1. CdZn3Se2Te2 (Pm, #6), -1.2% biaxial strain in the (010) plane: r²SCAN lowest zone-center optical phonon frequency (negative if imaginary) 39.05 1/cm
2. Ti-Ru-Ir compound Ti2Ru5Ir (Amm2, #38): PET-MAD-S 1.6 (machine-learned potential) lowest zone-center optical phonon frequency (negative if imaginary) 90.09 1/cm